Computed values

When the potassium rhenium chloride KReCl6 (No. 148) is calculated with PET-OMat-S (machine-learned potential) (remark: doubtful: it relaxed to a cell whose proportions differ from the given one's by over 8%), the atomic volume is 29.9 Å3/atom. When the scandium gold oxide ScAuO2 (No. 166) is calculated with PBEsol, the atomic volume is 13.6 Å3/atom. When the indium gallium sulfide InGaS2 (No. 156) is calculated with LDA, the atomic volume is 22.6 Å3/atom. When the Fe-Ni-Ga compound Fe5NiGa2 (No. 139) (-3% equibiaxial strain in (100)) is calculated with PBEsol, the atomic volume is 11.1 Å3/atom. We ran PBEsol on the copper zinc tin antimonide CuZnSn2Sb4 (No. 82) (external pressure of 4.5 GPa) and found that its atomic volume is 27.8 Å3/atom. We ran HSE06 on MnTl2Cl5Br (No. 107) and found that its atomic volume is 28.1 Å3/atom. We ran HISS on the Ti-Mg compound TiMg (No. 129) and found that its atomic volume is 19.3 Å3/atom. When Rb2TlI3 (Immm) is calculated with PBEsol, the atomic volume is 45.8 Å3/atom. We ran BEEF-vdW on the La-Ti-Pd compound LaTiPd2 (No. 123) and found that its atomic volume is 20.2 Å3/atom. When Be2Zn4Se4STe (P1) is calculated with r2SCAN, the atomic volume is 21.2 Å3/atom. When HfSn2S2Se4 (No. 156) is calculated with optB88-vdW, the atomic volume is 25.6 Å3/atom. When the Nb-Co-Cu compound NbCo2Cu (No. 225) (-1.5% equibiaxial strain in (001)) is calculated with PET-OMAD-S (machine-learned potential), the atomic volume is 12.1 Å3/atom.